Simulation summary

Within PET-MAD-S 1.6 (machine-learned potential), Ge on the Te site in tetragonal CuAlTe2 (I-42d, tetragonal) (1 in 16) is found to have an energy of substitution of 2.2 eV. Within GGA-PBEsol, Sc on the Zr site in orthorhombic Cs2Cu2ZrTe4 (C222, orthorhombic) (1 in 4) is found to have an energy of substitution of 0.2 eV. Within GGA-PBEsol, Al substituting for Si (4-fold site) in La2Cu4ZnSi3 (C222) (1 in 9) is found to have an energy of substitution of 0.4 eV. Bi on the S site in 2H-NbS2 (1 in 16) was studied in PET-MAD-S 1.6 (machine-learned potential) (remark: doubtful: it includes the strain energy of another functional's geometry), where its energy of substitution equals 2.1 eV. Vanadium on the In site (6-fold site) in tetragonal In3S4 (I41/amd, tetragonal) (1 in 12) was studied in SevenNet-l3i5 (machine-learned potential) (remark: doubtful), where its energy of substitution equals -0.7 eV. Within GGA-PBEsol, Y on the Sc site in tetragonal MgSc2Si2 (P4/mbm, tetragonal) (1 in 12) is found to have an energy of substitution of 0.0 eV. Within LDA, Ge on the Te site in hexagonal GaTe (P63/mmc, hexagonal) (1 in 16) (remark: doubtful: it includes the strain energy of another functional's geometry) is found to have an energy of substitution of 1.6 eV. Within r²SCAN, Ni on the Cu site in hexagonal Y2AuCuSi2 (P-6m2, hexagonal) (1 in 4) is found to have an energy of substitution of -0.3 eV. Within HSE, Li substituting for Si in A15 Mo3Si (Pm-3n) (1 in 8) (remark: doubtful) is found to have an energy of substitution of 2.2 eV. Within r²SCAN, Hf substituting for Ca in CaAgCu4 (F-43m) (1 in 4) is found to have an energy of substitution of -0.1 eV. Within PET-OMAD-S (machine-learned potential), Ga on the Ge site in tetragonal Ru4GeSi3 (P4/mmm, tetragonal) (1 in 4) is found to have an energy of substitution of -0.5 eV. Li on the In site in wurtzite InN (1 in 18) was studied in r²SCAN+D3(BJ)-ATM, where its energy of substitution equals 3.0 eV. Bi on the S site (site 2 of 3) in monoclinic TiS3 (P21/m, monoclinic) (1 in 24) was studied in r²SCAN+D3(BJ), where its energy of substitution equals 1.8 eV. Within SevenNet-l3i5 (machine-learned potential), Zn substituting for Pt (site 2 of 2) in D024 TiPt3 (P63/mmc) (1 in 24) is found to have an energy of substitution of 0.3 eV. Within GGA-PBEsol, Cl on the C site in Ti3AlC2 MAX phase (1 in 16) is found to have an energy of substitution of 1.2 eV. In on the Ge site in tetragonal SnGe2As4 (P-42m, tetragonal) (1 in 8) was studied in r²SCAN+rVV10 (remark: doubtful), where its energy of substitution equals 0.0 eV. Pb substituting for Cd in CdSe (Fm-3m) (1 in 16) was studied in r²SCAN, where its energy of substitution equals -0.1 eV. In on the Si site (site 2 of 7) in triclinic Ge7Si7C2 (P1, triclinic) (1 in 14) was studied in LDA (remark: doubtful: it includes the strain energy of another functional's geometry), where its energy of substitution equals 1.2 eV. Within PET-MAD-S 1.6 (machine-learned potential), Al on the Sn site in monoclinic La3Ag4Sn2Ge2 (C2/m, monoclinic) (1 in 6) is found to have an energy of substitution of 0.5 eV. Within rMS-RPBEl, Hg on the Cd site in tetragonal K2NaCdF6 (I4/m, tetragonal) (1 in 4) (remark: doubtful: it includes the strain energy of another functional's geometry) is found to have an energy of substitution of 1.7 eV. Si on the Ga site in orthorhombic CaMg5Ga2 (Immm, orthorhombic) (1 in 6) was studied in PET-MAD-S 1.6 (machine-learned potential), where its energy of substitution equals 0.2 eV. Co substituting for Cu in YCuBC (P4/nmm) (1 in 8) was studied in LDA (remark: doubtful: it includes the strain energy of another functional's geometry), where its energy of substitution equals -0.4 eV. H on the O site (site 4 of 8) in monoclinic SiO2 (C2/m, monoclinic) (1 in 24) was studied in GGA-PBEsol, where its energy of substitution equals 6.7 eV. Within GGA-PBEsol, Zr on the Ca site in orthorhombic CaYAu2Ga4 (Amm2, orthorhombic) (1 in 4) is found to have an energy of substitution of 0.6 eV.